DFT results

monoclinic Sr₂Ca₃O₅ [P2₁/m] by DFT-r2SCAN => density 4.13 g/cm³, energy above competing phases 27 meV/atom, cohesive energy 5.50 eV/atom